Simulation summary

With r2SCAN, we obtain for Rb2WSe4 (space group Pnma) an electronic permittivity by r2SCAN of 4.67.